Q: What does r2SCAN meta-GGA give for Zr2Ni2Cu (space group Immm)?
A: The Zr 4d PDOS at EF (states/eV/Zr atom) is 1.12, the Ni 3d PDOS at EF (states/eV/Ni atom) is 0.35 and the Cu 3d PDOS at EF (states/eV/Cu atom) is 0.12.

Q: What does r2SCAN meta-GGA give for Sr₂MgIn₁₂ (space group No. 125)?
A: The Sr 4d PDOS at EF (states/eV/Sr atom) is 0.20, the In 5s PDOS at EF (states/eV/In atom) is 0.043 and the In 5p PDOS at EF (states/eV/In atom) is 0.18.

Task: estimate the r2SCAN meta-GGA result for IrZn₅ (space group No. 65).
Answer: Ir 5d PDOS at EF (states/eV/Ir atom) 0.48 and Zn 3d PDOS at EF (states/eV/Zn atom) 0.008

Task: estimate the r2SCAN meta-GGA result for VFe₄Ga₃ (space group No. 69).
Answer: V 3d PDOS at EF (states/eV/V atom) 0.42, Fe 3d PDOS at EF (states/eV/Fe atom) 0.54, Ga 4s PDOS at EF (states/eV/Ga atom) 0.013 and Ga 4p PDOS at EF (states/eV/Ga atom) 0.11